At the DFT (PBEsol) level, Cd2Li2KRbTe4 (C222) shows a hole effective mass (harmonic mean over directions) of 0.367 m0, a Voigt–Reuss–Hill shear modulus of 9.59 GPa, a VRH Young's modulus of 24.94 GPa, a Hill-averaged Poisson ratio of 0.300 and a longitudinal wave velocity of the polycrystalline aggregate of 2.664 km/s.

According to rVV10, C10H4N2S2 (P-1) has a hole effective mass (harmonic mean over directions) of 1.743 m0.

At the mBEEF level, TiSn2O4 (P4_2/mbc) (+3% strain applied along the [110] axis) shows a hole effective mass (harmonic mean over directions) of 0.959 m0.

According to r2SCAN+D4, C28H12F4N4O2S2 (P-1) (remark: doubtful) has a hole effective mass (harmonic mean over directions) of 1.656 m0.